crystal  symmetry  system  method  result
trigonal Ti₆O  P-31m, #162  uniaxial strain ∥ [11-20]: -2%  PBEsol  average DOS within approximately ±0.2 eV of the Fermi level 0.778 states/eV per atom; E_strain 3.057 meV per atom; uniaxial stress σ (positive in tension) -3.143 GPa
hexagonal AuB₃  P-6m2, #187  -  LDA  average DOS within approximately ±0.2 eV of the Fermi level 0.049 states/eV per atom
cubic Sc₃FeO  Pm-3m, #221  -  SOGGA11  average DOS within approximately ±0.2 eV of the Fermi level 1.202 states/eV per atom; spin polarization near the Fermi level 19.78 %; highest spin moment of any atom 2.171 Bohr magnetons
cubic ZrNiCuAl  F-43m, #216  -  TPSS  average DOS within approximately ±0.2 eV of the Fermi level 0.438 states/eV per atom; ⟨v_F⟩ 3.739 10⁵ m/s